First-principles data

hydroxylated monoclinic HfO2(001), with 7.6 bridging OH per nm², then modified (OH replaced by F: 5.7 per nm²), recoil ejection of Hf from the surface, kick along the outward normal to the Hf atom, which has 4 Hf-O and 2 Hf-F bonds to the surface and lies 1.16 Å below the highest atom, 1.06 nm² cell at 0 K, one trajectory after a recoil of 21.52 eV, the departing fragment being the kicked atoms with any ligands that hung on them, less any that have broken away by r2SCAN molecular dynamics (remark: may be off, as the trajectory didn't conserve energy well) -> normal-component kinetic energy of the leaving fragment at 11.8 fs 18.91 eV, normal-component kinetic energy of the leaving fragment at 22.3 fs 15.99 eV, normal-component kinetic energy of the leaving fragment at 35.8 fs 12.91 eV, normal-component kinetic energy of the leaving fragment at 49.3 fs 10.43 eV, normal-component kinetic energy of the leaving fragment at 65.8 fs 7.53 eV, normal-component kinetic energy of the leaving fragment at 85.3 fs 4.13 eV
originally bare monoclinic ZrO2(-111) on which O has been replaced by 2 F at 10.5 per nm², recoil ejection of ZrF from the surface, kick along the outward normal to the group ZrF as a whole with ligands that it shared with its neighbours, which has 3 Zr-O, 4 Zr-F and 1 F-Zr bonds to the surface and whose Zr lies 4.33 Å below the highest atom, 1.33 nm² cell at 0 K, one trajectory after a recoil of 19.78 eV, the departing fragment being the kicked atoms with any ligands that hung on them, less any that have broken away by r2SCAN molecular dynamics (remark: may be off, as the trajectory didn't conserve energy well) -> normal-component kinetic energy of the leaving fragment at 278.82 fs 0.84 eV